First-principles data

initially unpassivated iridium (111) surface with fluorine adsorbed to an areal density of 15.7 atoms/nm², periodic surface cell, 0.76 nm² in area by rev-vdW-DF2//r2SCAN+rVV10 (remark: r2SCAN+rVV10 missed its lab check on level shifts) => work function Φ 8.67 eV, shift in work function (ΔΦ) caused by the surface modification 2.91 eV
gas-phase dissociative ionization e⁻ + SiMe2(iPr) → SiMe2 + iPr⁺ + 2 e⁻ by r2SCAN-D4//ωB97X-D3(BJ) (remark: not checked against measurements) => 0 K thermochemical threshold energy 9.83 eV
amorphous InGaZnO4 of low density (5.53 g/cm³), Ga atom (bonded to 4 O; 2.34 Å from the defect) at interstitial H (charge +1; as a hydroxyl; nearest metals Ga at 2.3 Å, Ga at 2.3 Å, Zn at 2.5 Å, In at 2.9 Å and In at 3.0 Å) by r²SCAN (remark: such values missed their lab check; a learned potential made the glass; includes a lasting rearrangement of the glass) => ⁷¹Ga quadrupole coupling C_Q (eQV_zz/h) -21.7 MHz, quadrupolar asymmetry parameter ηQ 0.28
bare α-Al2O3(0001), surface Al atom (bonded to 3 O, and to C of the adsorbate; 0.2 Å above the adsorbate-free surface's top heavy atom) beside intact adsorbed GaEt3, coverage 0.73 per nm² by r2SCAN+rVV10 (remark: at best metastable, as a reacted form is lower) => min. Al-O bond distance 1.69 Å, max. Al-O bond distance 1.72 Å, Al(surface)-C(adsorbate) bond distance 2.35 Å
a-Si3N4 with an areal density of 4.3 per nm² for NH2 and 4.3 per nm² for NH, tris(acetylacetonato)ruthenium adsorbed, 2.33 nm² of surface per supercell by rev-vdW-DF2//r2SCAN+rVV10 (remark: not checked against measurements; one patch of a glass that a learned potential made; the slab has a lower form) => adsorption energy of the intact molecule, negative when bound -0.99 eV
O vacancy binding two H atoms in amorphous Ga-Zn-O (Ga:Zn = 1:1), mean across sites by HSE06 (relaxed in HSE06) (remark: a learned potential made the glass; not checked against measurements) => reaction energy per H atom for vacancy filling by H2 gas (negative if favourable), vacancy charge 0 empty and 0 filled, EF at the conduction band minimum 0.10 eV, reaction energy per H atom for vacancy filling by H2 gas (negative if favourable), vacancy charge +2 empty and 0 filled, EF at the conduction band minimum -0.56 eV
low quartz (O2Si), As on the Si site complexed with As on the Si site, charge +1, spin 1/2, about C1 symmetry, nucleus: As with 4 O at 1.68 Å, part of the defect, 3.15 Å from the atom with the most spin by PBEsol on HSE06 geometries (remark: this charge is never the stable one) => ⁷⁵As nuclear quadrupole coupling constant -28.7 MHz, spin-up minus spin-down electron count in the atom's Voronoi cell 0.007 electrons
monoclinic HfO2 (P21/c), Sr on Hf's site next to interstitial H, charge -1, C1 symmetry, atom: the defect's H, with 1 O, 1 Hf and 1 Sr as neighbours by r²SCAN => d(H···O) to the closest acceptor that O–H points towards 1.95 Å, D···A distance (O–H···O, nearest acceptor faced by the bond) 2.54 Å, angle at H between the donor O and the nearest acceptor (O) that the O-H group faces 117 deg